Computed values

RuFeCoGa in F-43m
functional: DFT (PBEsol)
N(E) within ~0.4 eV of E_F: 0.771 states/eV per atom
spin polarization around the Fermi energy: 17.74 %
largest atomic spin magnetic moment: 2.819 Bohr magnetons

Ta2Pd9Zn in P4/mmm
functional: optB88-vdW
remark: doubtful
N(E) within ~0.4 eV of E_F: 0.507 states/eV per atom

Pt2In3 in P-3m1, Ru substituting for In (6-fold site), 1 in 18
functional: DFT (r2SCAN)
N(E) within ~0.4 eV of E_F: 0.366 states/eV per atom

Sc5Ga2Sn in Fmmm, zinc incorporated on the tin sublattice (Zn_Sn), 1 in every 4 substituted
functional: HSE12s
N(E) within ~0.4 eV of E_F: 0.712 states/eV per atom

RuPtNi2Si8 in P-1, neutral nickel vacancy (V_Ni), calculated in a cell of 36 atoms
functional: MS1
N(E) within ~0.4 eV of E_F: 0.265 states/eV per atom

YRuPbSi in P21/m
functional: hybrid DFT (HSE06)
N(E) within ~0.4 eV of E_F: 0.289 states/eV per atom

Fe3Co4NiB4 in Amm2, platinum incorporated on the iron sublattice (Pt_Fe) (next to 4 B, 6 Co, 4 Fe and 1 Ni), 1 in every 9 substituted
functional: hybrid DFT (HSE06)
remark: doubtful: the run may have ended in a false, metastable or unconverged electronic or spin state
N(E) within ~0.4 eV of E_F: 0.260 states/eV per atom
spin polarization around the Fermi energy: -15.89 %
M_tot per cell: 41.77 Bohr magnetons
largest atomic spin magnetic moment: 3.013 Bohr magnetons

SrMg2In9 in P4/mmm, gold incorporated on the magnesium sublattice (Au_Mg), 1 in every 8 substituted
functional: optPBE-vdW
N(E) within ~0.4 eV of E_F: 0.445 states/eV per atom

V13Pd3 in Amm2, neutral vanadium vacancy (Vac_V) (site 3 of 7), calculated in a cell of 32 atoms
functional: hybrid DFT (HSE06)
N(E) within ~0.4 eV of E_F: 0.793 states/eV per atom

tetragonal Cr2B, chlorine incorporated on the boron sublattice (Cl_B), 25% Cl-doped
functional: hybrid DFT (HSE06)
N(E) within ~0.4 eV of E_F: 0.568 states/eV per atom

CrIrGa2 in Fm-3m, Si substituting for Ga, 1 in 16
functional: DFT (PBEsol)
N(E) within ~0.4 eV of E_F: 0.718 states/eV per atom
spin polarization around the Fermi energy: -38.44 %
M_tot per cell: 22.14 Bohr magnetons
largest atomic spin magnetic moment: 2.672 Bohr magnetons

Mo2CSi in P-6m2, neutral hydrogen at an interstitial site (H_i), calculated in a cell of 36 atoms
functional: DFT (LDA)
N(E) within ~0.4 eV of E_F: 0.436 states/eV per atom